Task: estimate the r2SCAN+SOC result for WFe4Pt5 (P4/mmm).
Answer: MAE density 8.39 MJ/m³ and MCA energy 1.9 meV per magnetic atom